Q: What does binary-encounter-Bethe (BEB) theory on G0W0 levels//ωB97X-D3(BJ) give for gaseous SnMe2Br2 (name: dibromodimethyltin) (remark: not checked against measurements)?
A: The electron energy at the peak of the ionisation cross section is 62 eV.

Task: estimate the r²SCAN result for a chlorine–arsenic defect pair (Cl$_{\mathrm{C}}$–As$_{\mathrm{Si}}$) in 4H-CSi (on the hexagonal site of Si and the quasi-cubic site of C, magnetic moment 0 μB at charge +2 and 1 μB at charge +1, metastable configuration at charge +1) (remark: such values missed their lab check).
Answer: structural relaxation energy of the q = +2 state from the atomic positions of the q = +1 state 0.66 eV, Huang–Rhys factor on the q = +2 potential energy surface, starting from the q = +1 structure 13, accepting-mode phonon energy ħΩ for charge state +2, along the +2/+1 configuration coordinate 48 meV, structural relaxation energy of the q = +1 state from the atomic positions of the q = +2 state 0.36 eV, Huang–Rhys factor on the q = +1 potential energy surface, starting from the q = +2 structure 7.5 and accepting-mode phonon energy ħΩ for charge state +1, along the +2/+1 configuration coordinate 40 meV

Task: estimate the harmonic transition-state theory on RPBE//rev-vdW-DF2 result for the reaction C2* → 2 C* on Si-terminated Mo5Si3(110).
Answer: log₁₀ of the forward rate constant k$_{f}$ (s⁻¹) at 200 °C -6.1, log₁₀ of the forward rate constant k$_{f}$ (s⁻¹) at 300 °C -2.8, log₁₀ of the forward rate constant k$_{f}$ (s⁻¹) at 400 °C -0.5 and log10(k$_{rev}$/s⁻¹) at 300 °C, per site at unit coverages -1.7

Q: What does r²SCAN give for substitutional N on an O site near the amorphous SiO$_{2}$/amorphous InGaZnO$_{4}$ interface (1.3 Å into the amorphous InGaZnO4 from interface 1, at a site bonded to 1 Ga + 2 In, Fermi level at the VBM of amorphous InGaZnO4, against N2 molecules and O2 molecules) (remark: one site in one model; includes a wider rearrangement of the stack; not converged with the cell's size; not checked against measurements)?
A: The formation energy (q = +3) is 2.31 eV and the formation energy (q = +2) is 3.17 eV.

Q: What does G0W0@ωB97X-D3(BJ)//ωB97X-D3(BJ) give for gaseous CF3CF=CH2 (name: 2,3,3,3-tetrafluoropropene) (remark: not checked against measurements)?
A: The vertical ionization energy from occupied level 17 (counted from the HOMO, degenerate levels as one) is 41.3 eV.

Q: What does HSE06 on r²SCAN+rVV10 geometries give for polar orthorhombic (Pca21) Hf0.75Zr0.25O2 with Sc on 12.5% of the cation sites and compensating vacancies on 3.12% of the O sites (stress-free, one quasi-random Hf21Zr7Sc4O62 cell, uniform polarization reversal with the polar and spacer layers swapping roles)?
A: The theoretical band gap (at the transition state) is 5.54 eV.

Task: estimate the HSE06 result for a lithium–carbon defect pair (Li$_{\mathrm{i}}$–C$_{\mathrm{O}}$) in α-quartz O$_{2}$Si (space group No. 154) (charge 0, spin 1/2, about C1 symmetry, nucleus: Si with 3 O at 1.60 to 1.66 Å and 1 C at 1.86 Å, part of the defect, 1.86 Å from the atom with the most spin) (remark: the isotropic part lacks core polarization).
Answer: isotropic part of the ²⁹Si hyperfine tensor 42.5 MHz and anisotropic HF interaction constant b for ²⁹Si (defined by A∥ = a + 2b) -1.24 MHz

Q: What does HSE06 give for Y on Zr's site in HfZrO4 (space group Pc) (polar orthorhombic phase, Hf and Zr in alternate (001) planes, charge +1, spin 1, about C1 symmetry, nucleus: O with 1 Zr at 2.13 Å, 1 Hf at 2.19 Å and 1 Y at 2.38 Å, with the most spin) (remark: a lower, rearranged state exists)?
A: The l = 1 component of the spin population in the atom's PAW sphere is 0.648 electrons.

Task: estimate the rev-vdW-DF2//r²SCAN+rVV10 result for SiH2(NHtBu)2 adsorbed on Si(100)-(2×1), with one NH2 and one H on each dimer, and every NH2 on the same side of the row (molecular adsorption, coverage 0.42 nm⁻²) (remark: not checked against measurements).
Answer: adsorption energy, defined as E(adsorbate/surface) − E(surface) − E(free adsorbate) -0.66 eV

Task: estimate the LAK on r²SCAN geometries result for Sn-doped InAs (F-43m, 6.25% of As sites substituted, 1.1×10²¹ cm⁻³) (ordered neutral dopants, r2SCAN+rVV10 lattice parameters of the pristine host, spin-orbit coupling neglected) (remark: not checked against measurements).
Answer: valence band maximum relative to the Fermi level in the undoped crystal with the same hole density and a uniform neutralising background 0.271 eV

Task: estimate the r²SCAN result for Pt_Si associated with H near the interface between SiO$_{2}$ and Si(001), model 3 (Si side of interface 1, d = 3.4 Å) (remark: one site in one model; not checked against measurements).
Answer: E(products) − E(reactants) for passivation by atom exchange with molecular H$_{2}$, with ε$_{F}$ at silicon midgap -0.06 eV

Task: estimate the PBEsol result for the band of the bend of OH bonded to two Hf (the 2nd highest in wavenumber of 4 such; one mode per cell) at the reacting site after the step O-H* + MoO2Cl2 → O-MoO2Cl* + HCl on amorphous HfO$_{2}$ with 6.7 OH/nm² (lateral cell size 1.2 nm²) (remark: not checked against measurements; one small patch, and a learned potential made the glass; the product may have lower forms; rough, from few k-points).
Answer: total in-plane IR intensity per cell (both components added) 120 km/mol

Task: estimate the DD-RSH-CAM result for a rhodium-on-molybdenum substitution in 2H-MoTe$_{2}$ (remark: this charge state isn't settled).
Answer: Rh–Te nearest-neighbour bond length for charge +2 2.61 Å and off-center distance of the Rh dopant, charge state +2 0.24 Å

Q: What does optB88-vdW//rev-vdW-DF2 give for the reaction C2H6* → C2H5* + H* on Mo/Si-terminated tetragonal MoSi2(110) (remark: not checked against measurements)?
A: The ΔE$_{r}$ (each adsorbed species calculated separately) is 0.41 eV.

Task: estimate the rev-vdW-DF2 result for the reaction cyclo[C(CHCH3)CH(O)CHCHCH]* + O* → cyclo[C(CHCH2)CH(O)CHCHCH]* + OH* on Rh(100) (remark: this method missed its lab check).
Answer: ΔE‡ from the separately adsorbed reactants 1.03 eV

Q: What does HSE06 give for a zinc–titanium defect pair (Zn$_{\mathrm{Al}}$–Ti$_{\mathrm{Al}}$) in wurtzite AlN (space group No. 186) (charge -1, spin 1/2, about Cs symmetry, nucleus: N with 2 Al at 1.84 Å, 1 Ti at 1.90 Å and 1 Zn at 2.05 Å, 1.9 Å from the atom with the most spin)?
A: The ¹⁴N isotropic hyperfine coupling constant is -3.64 MHz, the ¹⁴N anisotropic hyperfine constant b (A∥ = a + 2b) is -0.42 MHz, the C$_{Q}$(¹⁴N) is -1.23 MHz, the EFG asymmetry parameter η is 0.84, the net unpaired spin inside the atomic Voronoi polyhedron is -0.009 electrons and the N$_{s}$↑ − N$_{s}$↓ in the atom's PAW sphere is -0.002 electrons.